Calculated properties

* bare Mo(110), ordered monolayer of the phosphonic acid C12H27O3P (R-PO(OH)2 → RPO3H* + ½ H2, R = dodecyl): optB88-vdW on rev-vdW-DF2 geometries (remark: this kind of calculation missed its lab check) optimal packing density among 3.58, 4.09 and 4.77 (lowest energy per molecule) 4.77 molecules/nm²
* fluorinated wurtzite ZnO(10-10), with 11.9 F per nm², band of the antisymmetric Zn-F stretch of F bonded to three Zn (mixed with the skeletal bend at Zn bonded to four F and O; skeletal bend at Zn bonded to two F and two O; 12 modes per cell), 1.3 nm² cell: r2SCAN+rVV10 (remark: not checked against measurements; less sure, as it couples to atoms that were held) infrared intensity I⊥ (per cell, field perpendicular to the surface plane) 17 km/mol
* OSiO(ads) on CoSi2(111) with Si termination: r2SCAN+rVV10//rev-vdW-DF2 (remark: the same calculation in rev-vdW-DF2 missed its lab check) ΔE_form with H2O, SiH4 and H2 gases as the energy reference -2.58 eV
* Cl-terminated Si(111) with one Cl per top-layer Si atom, etch step (*Si)2SiCl2 + F2(g) → (*Si)SiCl2F + *SiF (F2 breaking the Si-Si back bond; once the site has reacted with 1 Cl2), 1.15 nm² cell: rev-vdW-DF2//r2SCAN+rVV10 (remark: r2SCAN+rVV10 missed its lab check on barriers; a lower path may exist; a structure isn't fully relaxed; an adsorbed atom starts beneath the surface; includes the strain of a crowded layer) ΔE‡ relative to the adsorbed state 0.40 eV, apparent activation barrier relative to the separated reactants 0.29 eV, overall barrier (largest rise from any state to a later one) 0.40 eV
* bare TiN(100), reaction [C2H5O]* + HfCl4 → Cl* + [C2H5O]HfCl3 at a full inhibitor layer of ethanol (bound by EtOH → C2H5O* + ½ H2; 6.7 per nm²), 1.78 nm² cell: optB88-vdW//r2SCAN+rVV10 (remark: not checked against measurements; from a constrained structure, not a true saddle; the constraint may raise the top) ΔETS (vs. separated reactants) 1.36 eV, ΔE‡ (from the adsorbed state) 1.84 eV
* Lu-doped polar orthorhombic ZrO2 (Pca2₁) with Lu on 6.25% of cation sites and charge-compensating vacancies on 1.56% of O sites, stress-free, one quasi-random Zr30Lu2O63 cell, single domain, axis 1 the long one and 3 along the polarization as counted from fluorite: r2SCAN+rVV10 clamped-ion piezoelectric coefficient e33 0.61 C/m2, e33 − e33^(0), with e33^(0) the clamped-ion term -2.05 C/m2, clamped-ion elastic stiffness constant c33 418 GPa
* 4H-SiC, carbon-site vacancy complexed with a titanium atom occupying a silicon lattice site, on the hexagonal site of C and the quasi-cubic site of Si, net spin 0 μB at charge 0 and 1 μB at charge -1: r2SCAN + one-dimensional multiphonon theory with HSE06 coupling (remark: the spin is unsure; a lower electronic state was found; from an extrapolated curve; such values missed their lab check badly, and real capture can be far faster) σn (direct multiphonon, 300 K, q = 0) 1.1e-18 cm²
* alpha-Al2O3 [R-3c], potassium atom occupying an aluminum lattice site, charge -2, K relaxed off the site, no free-carrier scattering, averaged over directions: r2SCAN + T-matrix and Boltzmann transport (remark: this method missed its lab check on dopants that give free carriers; the defect's scattering is probably a little low) lattice thermal conductivity at room temperature for a defect concentration of 1 × 10¹⁷ cm⁻³ 39.5 W m-1 K-1, phonon thermal conductivity at room temperature and a defect density of 1 × 10¹⁸ cm⁻³ 39.3 W m-1 K-1, κL at room temperature with 1 × 10¹⁹ defects/cm³ 37.8 W m-1 K-1, 300 K lattice thermal conductivity at a defect density of 1E20 cm-3 29.5 W m-1 K-1, lattice thermal conductivity (LTC) with 1 × 10^21 defects/cm^3 at room temperature 15.4 W m-1 K-1
* O vacancy near the interface of monoclinic HfO2(001) on amorphous SiO2, 6.0 Å into the amorphous SiO2 from interface 1, total charge 0, reaction: Si-Si + a free H atom → Si• + H-Si, or a bridge of H: LC-ωPBE (remark: one path at one site in one model; not checked against measurements) ΔE‡ (forward) 0.09 eV, reverse activation energy 0.66 eV, EFS − EIS -0.57 eV
* clean AlN(10-10) slab, W atom (in F4W; bonded to 4 F, and to 2 N of the surface) of reacted WF6 (split into F4W (on Al and N) and 2 × F (on Al)), coverage 1.08 per nm²: HSE06 ΔSCF on r2SCAN+rVV10 geometries (remark: its lab check passed, but had no case like this; its calibration, in a metal, may not carry over; other products may be lower; less sure, as electrons probably drifted into a level that the hole pulls down; less sure for a transition metal in a compound) W 4f7/2 core-level binding energy (CLBE, from the surface's pre-adsorption vacuum level, aligned to one measured peak) 40.61 eV
* elementary step Ta((CH3)3CNH2)(NH2)* → Ta(NH2)* + (CH3)3CNH2* over ε-TaN(10-11) with N termination: optB88-vdW//rev-vdW-DF2 (remark: the same calculation in rev-vdW-DF2 missed its lab check) activation barrier relative to the adsorbed reactant 1.17 eV
* gaseous HfCl2(NH2)⁺, singlet, cation of: amidodichlorohafnium: ωB97X-D3(BJ) ZPVE 0.757 eV, smallest harmonic wavenumber 72 cm-1, largest harmonic wavenumber 3593 cm-1